r²SCAN run on Ru4Si3Te (R3, no. 146), non-spin-polarized finished: mean atomic volume = 14.4 Å^3/atom
PBE run on matlockite-type calcium hydride bromide finished: ΔEf = -1.34 eV atom⁻¹
r²SCAN run on Pd2PbBi (P-6m2, no. 187) finished: ρ_calc = 11.72 g/cm³, crystal binding energy relative to isolated atoms = 3.62 eV atom⁻¹, Fermi-level density of states = 0.49 per eV per atom
r²SCAN run on RbWF7 (R3, no. 146) finished: mean atomic volume = 17.2 Å^3/atom
r2SCAN+rVV10 run on CsC7P (C2/m, no. 12) finished: mean atomic volume = 14.9 Å^3/atom
r²SCAN run on CaH(NH2) (Pnma, no. 62) finished: net magnetization = 0.00 μB/atom
r2SCAN+U run on KMoF6 (Immm) finished: mean atomic volume = 23.2 Å^3/atom
r²SCAN run on MnPtO3 (Imm2, no. 44) finished: ΔEf = -1.10 eV atom⁻¹
r²SCAN run on Ta3Be2SiC (Fd-3m, no. 227), non-spin-polarized finished: calculated electronic band gap = 0.00 eV
r²SCAN run on FePtSi (Pnma, no. 62) finished: ρ_calc = 11.25 g/cm³, E_compound − E_competing phases = 77 meV atom⁻¹, crystal binding energy relative to isolated atoms = 5.43 eV atom⁻¹, Fermi-level density of states = 0.31 per eV per atom
PBE run on OsGaAl (Fdd2, no. 43) finished: ΔEf = -0.36 eV atom⁻¹
HSEsol run on NaCuBe2As2 (P4/nmm, no. 129) finished: mean atomic volume = 15.0 Å^3/atom
r²SCAN run on HfNiOs2 (P4/mmm) finished: mean atomic volume = 14.6 Å^3/atom
PBE0 run on RbClO4 (rubidium perchlorate) (I41/amd, no. 141) finished: calculated electronic band gap = 8.35 eV
r2SCAN+U run on FrCoFeO4 (F-43m, no. 216) finished: net magnetization = 0.00 μB/atom
PBE run on Ti6RhGa (Pm-3) finished: mean atomic volume = 16.1 Å^3/atom
PBE run on Cs6Mo2O9 (Fm-3m), no spin finished: mean atomic volume = 31.0 Å^3/atom
r²SCAN run on KLaTcO4 (P4/nmm, no. 129) finished: mean atomic volume = 15.2 Å^3/atom
r²SCAN run on MgBe2H6 (P1, no. 1) finished: mean atomic volume = 8.7 Å^3/atom
r²SCAN run on CsCrCl3 (cesium chromium trichloride) (I4/mmm, no. 139) finished: ΔEf = -1.49 eV atom⁻¹
r²SCAN run on LiCa2Cd2Tl (Cmcm, no. 63) finished: mean atomic volume = 25.1 Å^3/atom
PBE run on vacancy-ordered double perovskite cesium hexachloroplumbate(IV) finished: ρ_calc = 3.56 g/cm³, E_compound − E_competing phases = -18 meV atom⁻¹, crystal binding energy relative to isolated atoms = 2.83 eV atom⁻¹
r²SCAN run on TiFe2Ge2 (I4/mmm, no. 139) finished: ΔEf = -0.17 eV atom⁻¹
PBEsol run on EuHfSbO6 (P312, no. 149) finished: energy to promote an f electron to empty band states (Hubbard-I limit) = 8.2 eV